interstitial H near the interface of Si3N4 on the polar faces of GaN (1.8 Å into the amorphous Si3N4 from interface 2, the N face, (000-1), of GaN against Si3N4, bonded to 1 N at charge +1, bonded to 1 Si at charge -1) was studied in DFT-HSE06 (remark: one site in one model; shallow levels aren't counted), where its stable charge state for E_F from E_V to E_C in GaN equals 1 e.